Calculated properties

According to DFT (PBEsol), ordered Al$_{0.4}$In$_{0.6}$N in Imm2, no. 44 has a bulk modulus B$_{0}$ of 159 GPa.
According to PET-OMat-S (machine-learned potential), InGa$_{2}$BP$_{3}$Sb in Amm2, no. 38 has a bulk modulus B$_{0}$ of 70 GPa.